{"formula": "Ti3Co2Ga3", "sg": "P-62m", "xc": "r2SCAN+rVV10", "formation energy from the elements [eV atom⁻¹]": -0.5}
{"formula": "Pt4Ni3Sn", "sg": "I4/mmm", "case": "(100) surface, 7.8 Å film", "xc": "AM05", "magnetization M [μ_B/atom]": 0.2}